crystal	space group	method	result
KBaCrO4	Pnma	r2SCAN+U	m*_DOS (electrons) 3.9 m₀; electron effective density of states (Nc) at 300 K 1.9e+20 cm⁻³; E(next same-spin CB) − E(lowest CB) 0.00 eV; energy distance to the bottom of the conduction band of opposite spin 0.85 eV; hole effective mass mp* 3.7 m₀; hole DOS mass mdh 2.3 m₀
BaGdAuSe₂S	#63	r2SCAN+rVV10	m*_DOS (electrons) 0.92 m₀; electron effective density of states (Nc) at 300 K 2.2e+19 cm⁻³; E(next same-spin CB) − E(lowest CB) 0.08 eV; hole effective mass mp* 0.58 m₀; hole DOS mass mdh 0.66 m₀; effective density of states in the valence band at 300 K 1.3e+19 cm⁻³
C₁₂H₁₆BrNO₃	#2	r2SCAN+rVV10	m*_DOS (electrons) 5.6 m₀; electron effective density of states (Nc) at 300 K 3.3e+20 cm⁻³; energy offset of the second conduction band from the first 0.17 eV; hole DOS mass mdh 24 m₀; effective density of states in the valence band at 300 K 2.9e+21 cm⁻³; valence-band separation Ev1 − Ev2 0.01 eV
osmium oxytetrafluoride (OsOF₄)	#19	r2SCAN+rVV10	m*_DOS (electrons) 8.9 m₀; electron effective density of states (Nc) at 300 K 6.6e+20 cm⁻³; energy offset of the second conduction band from the first 0.00 eV; hole effective mass mp* 13 m₀; hole DOS mass mdh 9.5 m₀; effective density of states in the valence band at 300 K 7.4e+20 cm⁻³
cesium hexachlorotantalate(V) (CsTaCl₆)	#15	r2SCAN+rVV10	m*_DOS (electrons) 5.3 m₀; electron effective density of states (Nc) at 300 K 3e+20 cm⁻³; energy offset of the second conduction band from the first 0.00 eV; hole effective mass mp* 8.1 m₀; hole DOS mass mdh 13 m₀; effective density of states in the valence band at 300 K 1.1e+21 cm⁻³
sodium neodymium actinium telluride (Na₃Nd₂AcTe₆)	#12	r2SCAN+rVV10	m*_DOS (electrons) 1.0 m₀; electron effective density of states (Nc) at 300 K 2.5e+19 cm⁻³; energy offset of the second conduction band from the first 0.40 eV; hole effective mass mp* 0.88 m₀; hole DOS mass mdh 2.4 m₀; effective density of states in the valence band at 300 K 9.2e+19 cm⁻³
yttrium copper oxide (Y₄CuO₇)	#12	r²SCAN	m*_DOS (electrons) 9.5 m₀; electron effective density of states (Nc) at 300 K 7.3e+20 cm⁻³; E(next same-spin CB) − E(lowest CB) 2.08 eV; hole effective mass mp* 0.95 m₀; hole DOS mass mdh 5.3 m₀; effective density of states in the valence band at 300 K 3.1e+20 cm⁻³
cesium iron selenide (Cs₂FeSe₂)	#72	r2SCAN+rVV10	m*_DOS (electrons) 1.3 m₀; electron effective density of states (Nc) at 300 K 3.8e+19 cm⁻³; E(next same-spin CB) − E(lowest CB) 0.06 eV; energy distance to the bottom of the conduction band of opposite spin 0.67 eV; hole effective mass mp* 33 m₀; hole DOS mass mdh 15 m₀
francium rubidium silver phosphide (FrRb₂Ag₃P₂)	#166	r2SCAN+rVV10	m*_DOS (electrons) 0.34 m₀; electron effective density of states (Nc) at 300 K 4.9e+18 cm⁻³; energy offset of the second conduction band from the first 0.53 eV; hole effective mass mp* 0.92 m₀; hole DOS mass mdh 2.0 m₀; effective density of states in the valence band at 300 K 7e+19 cm⁻³
Ca3LaP2N	Immm	r²SCAN	m*_DOS (electrons) 0.46 m₀; electron effective density of states (Nc) at 300 K 7.8e+18 cm⁻³; energy offset of the second conduction band from the first 0.28 eV; hole effective mass mp* 0.56 m₀; hole DOS mass mdh 1.6 m₀; effective density of states in the valence band at 300 K 4.9e+19 cm⁻³
sodium lithium plutonium bromide (NaLiPuBr₆)	#163	r2SCAN+rVV10	m*_DOS (electrons) 6.4 m₀; electron effective density of states (Nc) at 300 K 4.1e+20 cm⁻³; E(next same-spin CB) − E(lowest CB) 0.00 eV; energy distance to the bottom of the conduction band of opposite spin 1.21 eV; hole effective mass mp* 3.3 m₀; hole DOS mass mdh 3.2 m₀
Ag3(AsF6)F6	P-1	r²SCAN	m*_DOS (electrons) 1.4 m₀; electron effective density of states (Nc) at 300 K 4.2e+19 cm⁻³; E(next same-spin CB) − E(lowest CB) 0.82 eV; energy distance to the bottom of the conduction band of opposite spin 0.25 eV; hole effective mass mp* 4.6 m₀; hole DOS mass mdh 4.5 m₀